DFT results

L10 TiGa by DFT-r2SCAN -> lowest principal value of ρe-ph at 300 K from the r2SCAN functional 12.23 micro-ohm cm, maximum-to-minimum directional resistivity ratio from the r²SCAN functional 2.19, phonon-limited resistivity at 77 K from the Ziman formula (r2SCAN) 1.85 micro-ohm cm, phonon-limited (1/ρ)(dρ/dT) at T = 300 K from r2SCAN 0.379 % per K, Drude relaxation time at 300 K (r2SCAN) 12.8 fs, plasma energy ħω_p (r2SCAN) 5.06 eV
MgPt₅Si [P4/mmm, #123] by DFT-r2SCAN -> lowest principal value of ρe-ph at 300 K from the r2SCAN functional 13.13 micro-ohm cm, maximum-to-minimum directional resistivity ratio from the r²SCAN functional 1.07, phonon-limited resistivity at 77 K from the Ziman formula (r2SCAN) 2.62 micro-ohm cm, phonon-limited (1/ρ)(dρ/dT) at T = 300 K from r2SCAN 0.35 % per K, Drude relaxation time at 300 K (r2SCAN) 12.0 fs, plasma energy ħω_p (r2SCAN) 5.45 eV
Nb₂GeB₂ [P6̄m2, #187] by DFT-r2SCAN -> lowest principal value of ρe-ph at 300 K from the r2SCAN functional 16.08 micro-ohm cm, maximum-to-minimum directional resistivity ratio from the r²SCAN functional 1.29, phonon-limited resistivity at 77 K from the Ziman formula (r2SCAN) 2.07 micro-ohm cm, phonon-limited (1/ρ)(dρ/dT) at T = 300 K from r2SCAN 0.408 % per K, Drude relaxation time at 300 K (r2SCAN) 11.7 fs, plasma energy ħω_p (r2SCAN) 4.70 eV
NaGa₄ [I4/mmm, #139] by DFT-r2SCAN -> lowest principal value of ρe-ph at 300 K from the r2SCAN functional 10.38 micro-ohm cm, maximum-to-minimum directional resistivity ratio from the r²SCAN functional 4.77, phonon-limited resistivity at 77 K from the Ziman formula (r2SCAN) 2.68 micro-ohm cm, phonon-limited (1/ρ)(dρ/dT) at T = 300 K from r2SCAN 0.35 % per K, Drude relaxation time at 300 K (r2SCAN) 11.0 fs, plasma energy ħω_p (r2SCAN) 5.61 eV
CaPtH₂ [P4/mmm, #123] by DFT-r2SCAN -> lowest principal value of ρe-ph at 300 K from the r2SCAN functional 6.61 micro-ohm cm
Os₂AlSi [Fm3̄m, #225] by DFT-r2SCAN -> lowest principal value of ρe-ph at 300 K from the r2SCAN functional 8.29 micro-ohm cm, maximum-to-minimum directional resistivity ratio from the r²SCAN functional 1, Ziman resistivity ρe-ph at T = 77 K 1.25 micro-ohm cm, phonon-limited (1/ρ)(dρ/dT) at T = 300 K from r2SCAN 0.37 % per K, Drude relaxation time at 300 K (r2SCAN) 11.5 fs, plasma energy ħω_p (r2SCAN) 7.18 eV
RbRuAs [P4/nmm, #129] by DFT-r2SCAN -> lowest principal value of ρe-ph at 300 K from the r2SCAN functional 26.42 micro-ohm cm
Hf4InC2S [P-6m2] by DFT-r2SCAN -> lowest principal value of ρe-ph at 300 K from the r2SCAN functional 12.80 micro-ohm cm, maximum-to-minimum directional resistivity ratio from the r²SCAN functional 2.85, phonon-limited resistivity at 77 K from the Ziman formula (r2SCAN) 2.34 micro-ohm cm, phonon-limited (1/ρ)(dρ/dT) at T = 300 K from r2SCAN 0.39 % per K, Drude relaxation time at 300 K (r2SCAN) 29.5 fs, plasma energy ħω_p (r2SCAN) 3.19 eV